Crystal & Space group & Functional & Result \\
\hline
hexagonal Mg2Ni & P6222 & r²SCAN & real permittivity ε′ at 633 nm -1.4 \\
CeCo4B4-type Rh4HoB4 & - & r²SCAN & real permittivity ε′ at 633 nm -0.39 \\
CeCuSn & P63/mmc & r²SCAN & real permittivity ε′ at 633 nm 0.13; dielectric loss factor ε″ at 633 nm wavelength 15 \\
xifengite (Fe5Si3) & - & r²SCAN & real permittivity ε′ at 633 nm 4.3 \\
platinum cadmium phosphide Pt5CdP & P4/mmm, #123 & r²SCAN & real permittivity ε′ at 633 nm -0.83 \\
MgNi6In5 intermetallic & Immm, #71 & r²SCAN & real permittivity ε′ at 633 nm 0.89 \\
Ni3O4 & Fd-3m & r²SCAN+U & real permittivity ε′ at 633 nm -0.63 \\
Co3GaAl2 intermetallic & P4/mmm, #123 & r²SCAN & real permittivity ε′ at 633 nm 1.9 \\
strontium tantalum oxide Sr3Ta4O12 & Im-3, #204 & r²SCAN & real permittivity ε′ at 633 nm 0.07; dielectric loss factor ε″ at 633 nm wavelength 0.23 \\
TaW intermetallic & Cm, #8 & r²SCAN & real permittivity ε′ at 633 nm 0.40 \\
cobalt gallium germanide Co5Ga4Ge & P4/mmm, #123 & r²SCAN & real permittivity ε′ at 633 nm 2.2 \\
iron cobalt germanide Fe12CoGe3 & Pm-3m, #221 & r²SCAN & real permittivity ε′ at 633 nm -0.68 \\
Ni4N & Pm-3m & r²SCAN & real permittivity ε′ at 633 nm -2.5; dielectric loss factor ε″ at 633 nm wavelength 10 \\
platinum germanide Pt3Ge2 & Pnma, #62 & r²SCAN & real permittivity ε′ at 633 nm -1.3 \\
CoPt5 & Cmmm & r²SCAN & real permittivity ε′ at 633 nm -18; dielectric loss factor ε″ at 633 nm wavelength 28 \\
samarium rhodium boride SmRh4B4 & P4_2/nmc, #137 & r²SCAN & real permittivity ε′ at 633 nm 0.25 \\